When an N vacancy near the interface of SiO2 on Si3N4 (a-SiO2 side of interface 1, d = 1.1 Å) is calculated with r2SCAN meta-GGA (remark: one site in one model; shallow levels aren't counted; the defect moves or rebonds away from this site; probably a metastable form), the stable charge state at the a-Si3N4 VBM is 1 e and the stable charge state with the Fermi level at the conduction band minimum of a-Si3N4 is -1 e.
We ran r2SCAN meta-GGA on an O atom (bonded to 2 In and 1 Zn; to 3 In without the defect; 2.87 Å from the defect) at an O vacancy holding one H (charge -1; as H on metal; the missing O was bonded to 3 In and 1 Ga; nearest metals Ga at 1.9 Å, In at 2.6 Å, In at 2.7 Å, In at 3.1 Å and Ga at 3.2 Å) in amorphous InGaZnO4 of low density (5.53 g/cm³) (remark: not checked against measurements; a learned potential made the glass; metals trap two of the electrons, and in HSE06 such forms are almost never as stable as charge +1; includes a lasting rearrangement of the glass; without the cell's charged background, about 0.2 eV higher per unit of positive charge; with the core hole its sign may differ) and found that its initial-state oxygen 1s core-electron binding energy minus its mean value in the film without defects is -0.21 eV and its defect-induced initial-state shift in the O 1s binding energy of the same atom is 0.20 eV.
When gaseous CoCl(CO) (name: carbonylchlorocobalt) is calculated with ωB97X-D3(BJ), the Co–Cl distance is 2.145 Å, the Co–C distance is 1.819 Å and the carbon–cobalt–chlorine angle is 180 degrees.
We ran r2SCAN+rVV10//rev-vdW-DF2 on adsorbed CH4 on the silicon-terminated (210) surface of HfSi (indexed with b < c < a) (remark: the same calculation in rev-vdW-DF2 missed its lab check on binding energies) and found that its harmonic Gibbs free energy of adsorption at 10 Pa and 200 °C is 0.61 eV, its harmonic Gibbs free energy of adsorption at 10 Pa and 300 °C is 0.80 eV and its harmonic Gibbs free energy of adsorption at 10 Pa and 400 °C is 0.99 eV.
When the tungsten–vacancy pair in α-Ti (in the energetically most favorable arrangement on its migration route) is calculated with DFT (PBEsol) (remark: a rival form or path lies close; this method missed its lab check), the P_min, lowest principal value of the elastic dipole tensor Pij (P > 0 for expansion) is -9.4 eV, the middle principal value of the elastic dipole tensor Pij (positive = expands the crystal) is -7.4 eV and the maximum eigenvalue of the elastic dipole tensor Pij (positive = expansive) is -3.2 eV.
We ran r2SCAN+rVV10 on Si2Cl6 adsorbed on amorphous SiO2 with 4.1 Si-CH3 per nm² (coverage 0.69 per nm², intact) (remark: one small patch, and a learned potential made the glass) and found that its net atoms-in-molecules (Bader) charge on the adsorbate is 0.01 e and its vacuum energy level shift on adsorption is 0.11 eV.
We ran r2SCAN-D4//ωB97X-D3(BJ) on the gas-phase dissociative ionization e⁻ + HfCl3(OtBu) → HfCl2(OtBu) + Cl⁺ + 2 e⁻ (remark: not checked against measurements) and found that its reaction threshold energy from thermochemistry at 0 K is 18.34 eV.
When silicon-site copper in 4H-SiC (at the h site of Si, total magnetic moment 1 μ_B for q = -2 and 0 μ_B for q = -3) is calculated with HSE06 hybrid DFT (remark: such energies were too low in their lab check), the vertical emission energy for radiative electron capture at charge state -2 is 0.12 eV, the vertical defect-to-conduction-band transition energy, initial charge -3 is 0.64 eV, the vertical emission energy for radiative hole capture at charge state -3 is 2.50 eV and the vertical optical ionization energy, hole to the valence band, initial charge state -2 is 3.02 eV.
We ran r2SCAN meta-GGA on ruthenium impurity atoms dissolved in TiN (Fm-3m) (element-rich limits at μi = μi(pure element) or where a vacancy formation energy reaches zero, other compounds neglected) (remark: not checked against measurements) and found that its equilibrium interstitial diffusion activation energy Q in the Ti-rich limit, measured from its lowest-energy site is 6.20 eV and its equilibrium interstitial diffusion activation energy Q in the N-rich limit, measured from its lowest-energy site is 8.41 eV.
We ran r2SCAN+rVV10 on pyrrole adsorbed on β-Si3N4(0001) with 6.0 F and 6.0 NH per nm² (intact molecule, surface coverage 0.67 nm^-2) and found that its E_def(surface) is 0.02 eV, its E_def(adsorbate) is 0.01 eV, its interaction energy of the deformed adsorbate and surface is -0.49 eV and its non-local van der Waals contribution to the adsorption energy is -0.25 eV.
When gaseous SiH3NHNH2 is calculated with ωB97X-D3(BJ), the permanent dipole moment is 2.33 D.
We ran PBE0-D3(BJ) on the gas-phase reaction WO2HF → WO2 + HF (remark: not checked against measurements) and found that its ΔH(298 K) of reaction is 373.9 kJ/mol and its ΔS(298 K, 1 bar) for the reaction is 138 J/(mol K).
We ran PBEsol + Landauer transport on substitutional Mn on Si sites at the (011) twin boundary in C54 TiSi2 (solute density 0.88 per nm², axis labels chosen so that a < b < c) (remark: the same calculation in r2SCAN missed its lab check on pure metals' clean boundaries; what a magnetic solute adds depends strongly on the functional; the functionals differ on the solute's moment; may not be converged) and found that its spin-up areal resistance is 2.29 fΩ m² and its spin-down specific resistance is 1.97 fΩ m².
We ran PBE0-D3(BJ)//ωB97X-D3(BJ) on the polar dissociation of an isolated MoOCl(OH) molecule to MoOCl⁺ and OH⁻ by electron impact (remark: not checked against measurements) and found that its reaction threshold energy from thermochemistry at 0 K is 11.21 eV.
When an oxygen monovacancy in hafnon (HfSiO4) (q = +2) is calculated with r2SCAN meta-GGA, the Si Bader charge (one atom, 5.2 Å from the defect center) is 3.19 e.
We ran transition-state theory on HSE06-D3(BJ)//r2SCAN+rVV10 on H2 adsorbed on a full inhibitor layer of butanethiol (bound by BuSH + OH* → C4H9S* + H2O; 3.3 per nm²) on a-HfO2 with an OH site density of 6.7 sites/nm² (supercell area 1.19 nm², p_gas = 10 Pa) (remark: r2SCAN+rVV10 missed its lab check on layers' densities and losses; one patch of a glass that a learned potential made) and found that its log10 of the equilibrium fractional coverage by the intact molecule at 250 °C, ignoring reactions is -8.2.